Calculated properties

Calculations on a (11$\bar{2}$0)-oriented surface of Sn$_{4}$PbS$_{3}$Te$_{2}$ (R3m) (4.3 Å thick layer) with DFT-PBE yield a conduction band minimum below the vacuum level of 3.5 eV. With PBE0@PBE, we obtain for a (11$\bar{2}$0)-oriented surface of NaBiTe$_{2}$ (R3m) (10.5 Å thick layer) a conduction band minimum below the vacuum level of 3.6 eV.